Computed values

Si0.09375Ge0.90625/In0.4375Ga0.5625As0.0625P0.9375 on Ge(110) | HSE06 with spin–orbit coupling (remark: this method failed a lab check: barrier for electrons) | electron barrier from the first layer into the second 0.212 eV
KBr(001)/TiN(001) interface | r²SCAN+rVV10 (remark: this method failed a lab check: a work of adhesion's change between two substrates) | work of separation 0.35 J/m² | work of adhesion (at most twice the metal's surface energy) 0.35 J/m² | contact angle 144 degrees